Calculations on a complex of a F interstitial and Pt at a substitutional site in diamond cubic Si in Fd$\bar{3}$m, No. 227 (charge 0, spin 1/2, about Cs symmetry, nucleus: Si with 4 Si at 2.35 to 2.37 Å, 3.81 Å from the atom with the most spin, mean of 2 alike) with r²SCAN on HSE06 geometries (remark: sensitive to the k-mesh) yield a spin density integrated over the atom's Voronoi cell of 0.038 electrons.